Calculated properties

orthorhombic Gd2WO6 (P212121, No. 19), interstitial F; DFT (r2SCAN); binding energy of a single interstitial F atom: 0.87 eV; relaxation volume of one F interstitial: 7.8 Å3; difference in total cell magnetic moment (with minus without one interstitial F atom): 1 μB
Nb3Si (I-4), interstitial F; DFT (r2SCAN); binding energy of a single interstitial F atom: 1.65 eV; relaxation volume of one F interstitial: 10.3 Å3; difference in total cell magnetic moment (with minus without one interstitial F atom): 0.00 μB